Simulation summary

formula & space group & case & experimental value & theory & remark & result \\
\hline
AgCu2Sn & Amm2 & - & - & r²SCAN & - & formation energy per atom 0.10 eV atom⁻¹ \\
rhombohedral ordered GaAs0.25Sb0.75 & R3m & - & GaAs0.25Sb0.75 (alloy, F-43m): band gap 0.68 eV (polycrystal, 300 K, optical) & TASK & doubtful: the gap is so narrow that the bands may be crossed or inverted & calculated smallest valence-to-conduction band gap at the same k-point 0.045 eV \\
tetragonal AlCuNi2 & I-4m2 & - & - & GGA-PBEsol & - & calculated band gap 0.00 eV \\
Zn8S3Se5 & R3m & - & - & HSE06 & - & atomic volume 21.9 Å³ per atom \\
TaPt2 & Immm & - & - & RPA@r2SCAN & - & E − E(I4/mmm) 11.54 meV per atom \\
Na2Ga2OSe3 & C2 & +0.5% uniaxial strain along [010] & - & HSE06 & - & calculated band gap 2.75 eV \\
tetragonal IrMo6Pt & P4/mmm & - & - & r²SCAN & - & D(E) averaged from about 0.2 eV below to about 0.2 eV above EF 0.870 states/eV per atom \\
InGa2Al3Sb6 & P3m1 & at 1 GPa & - & BEEF-vdW & - & atomic volume 31.0 Å³ per atom \\